{"formula": "HfSn3O8", "sg": "C2/m", "case": "on the lattice of HfTi3O8", "xc": "HSE03", "calculated direct band gap [eV]": 4.656}
{"formula": "GaAlAsSb", "sg": "R3m", "case": "+1.6% biaxial strain in the (0001) plane", "xc": "r2SCAN+rVV10", "calculated direct band gap [eV]": 0.767}
{"formula": "Mg2Zn3S4Se", "sg": "R3m", "case": "+1.5% uniaxial strain along [11-20]", "xc": "PBEsol", "calculated direct band gap [eV]": 1.737}
{"formula": "B2 N3 Sc1", "sg": "P6₃/mcm", "case": "at the lattice parameters of AlB₂N₃", "xc": "LDA", "calculated direct band gap [eV]": 0.753}
{"formula": "6H-SiC", "case": "+1.6% (0001) biaxial strain", "xc": "HSE06", "calculated direct band gap [eV]": 4.155, "lab value": "unstrained SiC (3C, F-43m): smallest direct gap 6.0 eV (298 K)"}
{"formula": "Ge1 Se4 Sn1", "case": "two-dimensional crystal, under an in-plane biaxial strain of +1.6%", "xc": "HSE06", "calculated direct band gap [eV]": 1.122}
{"formula": "lonsdaleite Si", "case": "-0.75% (0001) biaxial strain", "xc": "PBE", "calculated direct band gap [eV]": 1.177, "lab value": "unstrained Si (Fd-3m): smallest direct gap 3.5 eV (298 K, at zone centre)"}
{"formula": "S2 Sc1 Tl1", "sg": "P6₃/mmc", "xc": "HSE06", "calculated direct band gap [eV]": 2.683}
{"formula": "antifluorite Mg2Sn", "sg": "Fm-3m", "case": "at 6 GPa", "xc": "r2SCAN0", "calculated direct band gap [eV]": 3.595, "lab value": "Mg2Sn (Fm-3m) at ambient pressure: smallest direct gap 1.2 eV"}
{"formula": "Al1 Ga1 In1 N3", "sg": "P3m1", "case": "+2.25% (0001) biaxial strain", "xc": "HSE06@PBE", "calculated direct band gap [eV]": 1.673}
{"formula": "Al1 In1 Se3", "sg": "P6₃/mmc", "case": "6 GPa", "xc": "HSE06@PBE", "remark": "doubtful: the step to a band edge, which was taken from another method's bands, may not hold here", "calculated direct band gap [eV]": 0.936}
{"formula": "anti-Ruddlesden-Popper Sr₄Sb₂O", "sg": "I4/mmm", "xc": "HSE06@PBE", "calculated direct band gap [eV]": 1.818}